r2SCAN+rVV10 predicts that a shorted capacitor of polar (Pca21) ZrO2 (001) between Ti-ended TiN(111) electrodes (8 cation planes thick, rock-salt TiN strained to fit the film, abrupt single-domain model, polarization counted from cubic fluorite, with 1/2 N added for each outermost cation at its top interface, polarized toward the top interface, at the interface that the polarization points toward) (remark: not checked against measurements; the film reconstructed here) has a maximum O–cation rumpling at the film's termination (positive for O outward) of 1.58 angstrom.